wurtzite AlN (space group P63mc), O on N's site next to Si on Al's site, charge -1, spin 1/2, about Cs symmetry, nucleus: Al with 4 N at 1.87 to 1.91 Å, 5.13 Å from the atom with the most spin, mean of 2 alike; PBEsol on HSE06 geometries (remark: the isotropic part lacks core polarization); a_iso(²⁷Al) 22.8 MHz; ²⁷Al anisotropic hyperfine constant b (A∥ = a + 2b) 0.80 MHz